First-principles data

Within DFT (r2SCAN), an O atom (bonded to 2 Ga and 1 Zn; 3.21 Å from the defect) at an O vacancy (charge 0; the missing O was bonded to 1 In and 2 Ga; nearest metals Ga at 1.5 Å, In at 1.7 Å, Ga at 2.5 Å, Zn at 3.3 Å and In at 3.4 Å) in low-density a-InGaZnO4 (ρ = 5.53 g/cm³) (remark: such values missed their lab check; a learned potential made the glass) is found to have a C_Q(¹⁷O) of 6.03 MHz and an EFG asymmetry parameter η of 0.20.

substitutional N on the O site in amorphous In-Zn-O (In:Zn = 5:1) (parent site O, CN = 4: Zn (2.07 Å), In (2.16, 2.19, 2.33 Å)) was studied in DFT (r2SCAN) (remark: a learned potential made the glass; not checked against measurements, and a related check on crystals missed; one site in one model), where its O vacancy filling energy relative to ½N2 (q = 0 empty, q = -1 filled, EF at the CBM, negative if exothermic) equals 0.76 eV and its O vacancy filling energy relative to ½N2 (q = +2 empty, q = -1 filled, EF at the CBM, negative if exothermic) equals 2.62 eV.

A C atom (bonded to H and 2 C, and to Ru of the surface) of intact adsorbed NiCp2 on clean RuAl(110) (adsorbate coverage of 1.00 per nm²) was studied in PBEsol ΔSCF on r2SCAN+rVV10 geometries (remark: not checked against measurements; partly dissociated, with a bond stretched by over 18%), where its C 1s binding energy shift relative to C bonded to 4 H in gas-phase CH4, with the work function of the adsorbate-free surface added equals -1.96 eV.

gaseous B(CH2SiMe3)Cl2 (name: dichloro(trimethylsilylmethyl)borane) was studied in r2SCAN-D4//ωB97X-D3(BJ), where its adiabatic ionization energy equals 9.26 eV.

Within DFT (r2SCAN), near-interfacial V_O defect with one H atom added, a-Al2O3 on a-InGa3Zn2O8 (within non-crystalline Al2O3, 5.2 Å from interface no. 1) (remark: one site in one model; shallow levels aren't counted; the passivant doesn't stay bonded at the defect) is found to have an equilibrium trap charge state with EF at Ev of a-InGa3Zn2O8 of 3 e and a q at EF = E_CBM of amorphous InGa3Zn2O8 of 1 e.

the gas-phase dissociative electron attachment e⁻ + Si(OH)(OMe)3 → Si(OH)(OMe)2⁻ + OCH3 was studied in r2SCAN-D4//ωB97X-D3(BJ) (remark: not checked against measurements), where its thermochemical onset at 0 K equals 3.76 eV.

Within r2SCAN with HSE06 band edges, the point defect As_i in 4H-silicon carbide (remark: a lower state may be missing; the guest may have taken a host atom's site; such peaks were too low in GaN) is found to have a peak photon energy emitted if electron capture by the +2 charge state is radiative of 1.18 eV.

AlCl overlayer on RhAl(110) with both Al and Rh exposed (1.01 nm² of surface per periodic cell) was studied in rev-vdW-DF2 (remark: not checked against measurements), where its mean energy of adsorption per adsorbed species at 1.0 nm⁻² (more negative = stronger binding, zero = unbound) equals -3.03 eV, its mean energy of adsorption per adsorbed species at 3.0 nm⁻² (more negative = stronger binding, zero = unbound) equals -3.06 eV, its mean energy of adsorption per adsorbed species at 4.0 nm⁻² (more negative = stronger binding, zero = unbound) equals -3.05 eV, its mean energy of adsorption per adsorbed species at 4.9 nm⁻² (more negative = stronger binding, zero = unbound) equals -3.01 eV, its mean energy of adsorption per adsorbed species at 5.9 nm⁻² (more negative = stronger binding, zero = unbound) equals -2.99 eV and its mean energy of adsorption per adsorbed species at 6.9 nm⁻² (more negative = stronger binding, zero = unbound) equals -2.94 eV.

Within optB88-vdW//rev-vdW-DF2, the surface step CH3N(ads) → CH3(ads) + N(ads) on CsCl-structured RuSi(110) with mixed Ru/Si termination (remark: not checked against measurements) is found to have a ΔEr (each adsorbed species calculated separately) of 0.76 eV.

Within ωB97X-D3(BJ), gaseous MgCl(NHtBu) (name: (tert-butylamido)chloromagnesium) is found to have a ZPE of 3.793 eV.

Within scalar-relativistic MP2, an isolated pair of neutral Ti and W atoms (lowest electronic state found, relative to the separate atoms) (remark: not checked against measurements) is found to have an E_int at R = 0.4 Å of 4152.0 eV, an E_int at R = 0.45 Å of 2891.7 eV, an E_int at R = 0.5 Å of 2066.0 eV, an E_int at R = 0.6 Å of 1123.9 eV, an E_int at R = 0.7 Å of 634.5 eV and an E_int at R = 0.8 Å of 359.8 eV.

A surface Co atom (bonded to 7 Si, and to C of the adsorbate; 0.3 Å below the adsorbate-free surface's top heavy atom) beside reacted W(CO)6 (split into C5O5W (on Co and Si) and CO (on Co)) on CoSi2(111) (bare, Si-Co-Si termination) (adsorbate coverage of 0.91 per nm²) was studied in RPBE ΔSCF on r2SCAN+rVV10 geometries (remark: its lab check passed, but had no case like this; other products may be lower), where its Co 2p3/2 CLS relative to the substrate component equals 0.50 eV.

the aqueous oxidation of the Si-Si bond of SiH(GeH3)2-SiH3 (a cluster model of SiGe) by H2O2 (3 further explicit waters, etchant at 1 mol/L, one-step oxidation) was studied in PBE0-D3(BJ)/SMD//B3LYP-D4 (remark: this method missed its lab check), where its Gibbs energy change ΔG for forming the prereaction complex from the separated reactants at 25 °C equals 27.8 kJ mol⁻¹, its Gibbs energy of the transition state relative to the separated reactants (2 Si-O bonds form, Si-Si breaks, O-O breaks and 4 H transfers, 25 °C) equals 119.8 kJ/mol and its G_rel of the product complex (25 °C, reference: infinitely separated reactants) equals -431.5 kJ mol⁻¹.

Within r2SCAN with spin–orbit coupling, NiAs-type PtSb (P63/mmc) (r2SCAN structure) is found to have a ρ₀λ product along a (constant mean free path approximation) of 11.3 ×10⁻¹⁶ Ω m², a ρλ along the c axis at constant λ of 12.6 ×10⁻¹⁶ Ω m² and a ρ×λ figure of merit (constant mean free path, from the isotropic average of the conductivity tensor) of 11.7 ×10⁻¹⁶ Ω m².

Within transition-state theory on optB88-vdW//r2SCAN+rVV10, RuO4 adsorbed on a full inhibitor layer of (dimethylamino)dimethyl(octyl)silane (bound by SiMe2(nOct)(NMe2) + H* → SiC10H23* + C2H7N; 0.7 per nm²) on methylated amorphous SiO2 with 2.8 Si-CH3/nm² and 1.4 OH/nm² (model of SiOCH) (cell footprint 1.45 nm²) (remark: not checked against measurements; one patch of a glass that a learned potential made; the slab may have a lower form; with estimated vibrations) is found to have a kB T² d ln k_des/dT for molecular desorption at 250 °C of 0.40 eV, a log10 of the first-order rate constant for molecular desorption in s⁻¹ at 150 °C of 10.6, a log10 of the first-order rate constant for molecular desorption in s⁻¹ at 250 °C of 11.6 and a log10 of the first-order rate constant for molecular desorption in s⁻¹ at 350 °C of 12.2.

the reaction SiHF2* → SiF2* + H* on Si-terminated Mo3Si(110) was studied in optB88-vdW//rev-vdW-DF2 (remark: the same calculation in rev-vdW-DF2 missed its lab check), where its forward barrier Ea,fwd, referenced to the adsorbed reactant equals 0.38 eV.